InGaZnO4 (R3m) with W on 4% of the In sites (4.9×10²⁰ cm⁻³) (crystal with Ga and Zn in separate layers, periodic array of neutral dopants, at the undoped r2SCAN lattice, site symmetry 3m, no spin-orbit coupling) was studied in r²SCAN (remark: not checked against measurements; dopant states pin the Fermi level, so the carrier count is an estimate), where its shift of the lowest majority-spin component of the split CBM relative to the undoped CBM equals -0.024 eV, its lowest majority-spin CBM sublevel spectral weight equals 90 %, its doping-induced shift of the second-lowest majority-spin CBM sublevel equals 0.321 eV and its majority-spin spectral weight of the second-lowest split conduction-band-edge level equals 9 %.